Simulation summary

Experiment gives ScN (Fm-3m) a Debye temperature of 721 K.
Task: estimate the PET-OMat-S+D3(BJ) (machine-learned potential) result for h-ScN (started as P63/mmc).
Answer: elastic stiffness coefficient c$_{44}$ 128.6 GPa, Hill-averaged Poisson ratio 0.303, speed of sound (longitudinal, polycrystalline) 8.472 km/s, transverse acoustic velocity v$_{T}$ in polycrystalline form 4.506 km/s and Debye temperature from elastic constants 632.9 K